DFT results

SevenNet-0 (machine-learned potential) gives hexagonal WSi2(0001) surface (film 6.6 angstroms in thickness) a γ_surf of 1.23 J/m^2. PBE+D3 predicts that the (100) surface of CaGa3Si (I4mm) (9.0 Å film) (remark: doubtful: it includes the strain energy of another functional's geometry) has a γ_surf of 0.73 J/m^2. optB88-vdW predicts that CrB-type CaSi(001) surface (Cmcm) (film 5.8 angstroms in thickness) (remark: doubtful: it includes the strain energy of another functional's geometry) has a γ_surf of 1.05 J/m^2. Experiment gives NaCl (Fm-3m) a surface energy of 0.3 J/m² (in air, splitting). LAK gives B1 NaCl(110) surface (film 4.0 angstroms in thickness) (remark: doubtful: it includes the strain energy of another functional's geometry) a γ_surf of 0.40 J/m^2. When Mg (P63/mmc) is measured, the mean surface energy is 0.79 J/m². r2SCAN+D4 gives fcc Mg(311) surface (film 8.1 angstroms in thickness) a γ_surf of 0.78 J/m^2. GGA-PBE predicts that the (001) surface of SnSiO4 (P21) (9.4 Å film) has a γ_surf of 0.35 J/m^2. When Ag (Fm-3m) is measured, the mean surface energy is 1.14 J/m² (crystal-vapor). CHGNet 0.3.0 (machine-learned potential) predicts that rhombohedral Ag(11-20) surface (R-3m) (film 7.1 angstroms in thickness) has a γ_surf of 0.62 J/m^2. Experimentally, GaAs (F-43m) has a surface energy of 0.76 J/m² ((110) face, fracture surface energy). PBE+D4 predicts that wurtzite GaAs(11-20) surface (P63mc) (film 8.0 angstroms in thickness) (remark: doubtful: it includes the strain energy of another functional's geometry) has a γ_surf of 0.77 J/m^2. AM05 predicts that the (001) surface of FeSi-type RuSi (P213) (4.7 Å film) (remark: doubtful: it includes the strain energy of another functional's geometry) has a γ_surf of 2.33 J/m^2. WC predicts that tetragonal VLaO4(100) surface (I41/amd) (film 3.8 angstroms in thickness) has a γ_surf of 0.54 J/m^2. GGA-PBE predicts that cubic AgSe(110) surface (F-43m) (film 6.3 angstroms in thickness) has a γ_surf of 0.30 J/m^2. r²SCAN gives orthorhombic PtTiSi(010) surface (Pnma) (film 9.5 angstroms in thickness) a γ_surf of 2.42 J/m^2. MACE-MPA-0 (machine-learned potential) gives monoclinic Ta2O5(001) surface (C2/m) (film 6.9 angstroms in thickness) a γ_surf of 0.42 J/m^2. r²SCAN gives layered perovskite TiLaLiO4(100) surface (film 7.5 angstroms in thickness) a γ_surf of 0.98 J/m^2. RPBE predicts that orthorhombic ordered AlP0.2As0.8(100) surface (Imm2) (film 6.0 angstroms in thickness) (remark: doubtful: it includes the strain energy of another functional's geometry) has a γ_surf of 0.74 J/m^2. PET-MAD-S 1.6 (machine-learned potential) gives cubic PdYGe(110) surface (F-43m) (film 4.5 angstroms in thickness) a γ_surf of 1.17 J/m^2. SevenNet-l3i5 (machine-learned potential) predicts that the (11-20) surface of GaBNSb (R3m) (3.5 Å film) has a γ_surf of 0.16 J/m^2. PBE+D4 predicts that cubic Ag2O(111) surface (film 10.9 angstroms in thickness) (remark: doubtful: it includes the strain energy of another functional's geometry) has a γ_surf of 0.72 J/m^2. MEAM (force field) gives Cu3Au-type Pt3V(111) surface (film 8.9 angstroms in thickness) a γ_surf of 2.06 J/m^2. MACE-MPA-0 (machine-learned potential) predicts that hexagonal Al2BaP2(11-20) surface (P63/mmc) (film 7.9 angstroms in thickness) has a γ_surf of 0.59 J/m^2. r²SCAN predicts that trigonal MgSiN2(11-20) surface (P3m1) (film 6.2 angstroms in thickness) has a γ_surf of 1.11 J/m^2. As measured, TiO2 (rutile, P42/mnm) has a mean surface energy of 2.2 J/m² (anhydrous surface). revPBE gives rutile TiO2(001) surface (P42/mnm) (film 4.4 angstroms in thickness) (remark: doubtful: it includes the strain energy of another functional's geometry) a γ_surf of 1.67 J/m^2. WC gives B1 ZnO(001) surface (film 6.4 angstroms in thickness) (remark: doubtful: it includes the strain energy of another functional's geometry) a γ_surf of 0.78 J/m^2. revPBE+D3(BJ) predicts that cubic NaKGeF6(110) surface (F-43m) (film 11.7 angstroms in thickness) (remark: doubtful: it includes the strain energy of another functional's geometry) has a γ_surf of 0.45 J/m^2. PET-OMat-S (machine-learned potential) predicts that monoclinic PdP2(001) surface (C2/c) (film 9.9 angstroms in thickness) has a γ_surf of 1.39 J/m^2. LDA predicts that cubic CsI(001) surface (Fm-3m) (film 11.4 angstroms in thickness) has a γ_surf of 0.14 J/m^2. Measurements on Cu (Fm-3m) find a mean surface energy of 1.65 J/m² (solid-vapor). GGA-PBE gives 4H-Cu(0001) surface (P63/mmc) (film 14.5 angstroms in thickness) (remark: doubtful: it includes the strain energy of another functional's geometry) a γ_surf of 1.29 J/m^2. PET-OMAD-S (machine-learned potential) predicts that M'-TaYO4(010) surface (P2/c) (film 5.5 angstroms in thickness) has a γ_surf of 0.69 J/m^2. MACE-MPA-0 (machine-learned potential) predicts that trigonal SnMoSi(0001) surface (P3212) (film 4.7 angstroms in thickness) has a γ_surf of 0.90 J/m^2. PET-MAD-S 1.6 (machine-learned potential) gives hexagonal ordered Sr0.5Ca0.5Mg2(10-10) surface (P63mc) (film 16.5 angstroms in thickness) a γ_surf of 0.63 J/m^2. GGA-PBE gives monoclinic ZnPd4Mn(010) surface (P21/m) (film 8.3 angstroms in thickness) (remark: not the ground state) a γ_surf of 1.39 J/m^2. r²SCAN predicts that orthorhombic BaPd2SbBi(010) surface (Pmm2) (film 12.2 angstroms in thickness) (remark: doubtful: it includes the strain energy of another functional's geometry) has a γ_surf of 0.65 J/m^2.